Simulation summary

aqueous [TeOCl(OH)2(H2O)]⁻, distorted square pyramidal, singlet by B3LYP-D4/C-PCM with no outer waters → Te-Cl distance 2.854 angstrom, Te–O distance (terminal oxo) 1.849 angstrom, min. bond length (Te-OH) 2.009 angstrom, largest Te–O(hydroxido) bond distance 2.043 angstrom, distance between tellurium and the coordinated water oxygen 2.846 angstrom